Calculations on NaH2AsO4·H2O (space group #11) with r2SCAN+rVV10 yield a formation energy of -1.36 eV/atom.
With r2SCAN+rVV10, we obtain for C7H10O5 (space group #1) a formation energy of -0.50 eV/atom.
With r²SCAN, we obtain for Zr2TaFe5B2 (space group P4/mbm) a formation energy of -0.24 eV/atom.
With r²SCAN, we obtain for LaCu6Al6 (space group #71) a formation energy of -0.35 eV/atom.
With r²SCAN, we obtain for VRhPt4 (space group #36) a formation energy of -0.38 eV/atom.
Calculations on NiFe(PO4)2 (space group P21/m) with r2SCAN+U yield a formation energy of -1.98 eV/atom.
With r²SCAN, we obtain for Ca3Cu2Al7 (space group #166) a formation energy of -0.36 eV/atom.
Calculations on CsNaNpBr6 (space group #163) with r2SCAN+rVV10 yield a formation energy of -1.78 eV/atom.
With r2SCAN+rVV10, we obtain for TiSn6F16 (space group #15) a formation energy of -2.73 eV/atom.
Calculations on Sc2Cu6Al (space group P-3m1) with r²SCAN yield a formation energy of -0.23 eV/atom.
With r²SCAN, we obtain for Ca4InSn2 (space group R-3m) a formation energy of -0.64 eV/atom.
With r2SCAN+rVV10, we obtain for C12H7Cl2NO6 (space group #7) a formation energy of -0.42 eV/atom.
Calculations on TlPb2InCl8 (space group P2/m) with r2SCAN+rVV10 yield a formation energy of -1.35 eV/atom.
Calculations on HfTiZnGa (space group #119) with r²SCAN yield a formation energy of -0.37 eV/atom.
Calculations on Co4RhIr (space group #216) with r²SCAN yield a formation energy of -0.01 eV/atom.
With r²SCAN, we obtain for La2Ni4GaGe3 (space group #115) a formation energy of -0.69 eV/atom.
Calculations on Cu6Zn2Al (space group #12) with r²SCAN yield a formation energy of -0.10 eV/atom.
With r²SCAN, we obtain for calcium thioaluminate (space group #62) a formation energy of -1.61 eV/atom.
With r²SCAN, we obtain for Cs2RbK3F6 (space group #12) a formation energy of -2.87 eV/atom.
Calculations on In24Sn5 (space group #217) with r²SCAN yield a formation energy of 0.05 eV/atom.
With r²SCAN, we obtain for Li2La3AmSb2O12 (space group #1) a formation energy of -2.79 eV/atom.
With r²SCAN, we obtain for Y3NiSn5 (space group #189) a formation energy of -0.56 eV/atom.
With r2SCAN+rVV10, we obtain for Rb3Sc3USe8 (space group R-3m) a formation energy of -1.80 eV/atom.
Calculations on Mo2GaB (space group #194) with r²SCAN yield a formation energy of -0.26 eV/atom.
Calculations on Cd2(SeO3)F2 (space group #62) with r²SCAN yield a formation energy of -1.65 eV/atom.
With r2SCAN+rVV10, we obtain for PdRhTe4 (space group #10) a formation energy of -0.41 eV/atom.
With r2SCAN+rVV10, we obtain for Cs2HgTcCl6 (space group R-3m) a formation energy of -1.50 eV/atom.
Calculations on AgCuRe2O8 (space group C2/m) with r2SCAN+rVV10 yield a formation energy of -1.35 eV/atom.
With r²SCAN, we obtain for TmPdIn (space group #189) a formation energy of -0.91 eV/atom.
Calculations on MgZr3Ti2 (space group #123) with r²SCAN yield a formation energy of 0.04 eV/atom.
Calculations on Ti2Te3 (space group C2/m) with r²SCAN yield a formation energy of -0.83 eV/atom.
With r²SCAN, we obtain for Cs2KSnF8 (space group #10) a formation energy of -2.70 eV/atom.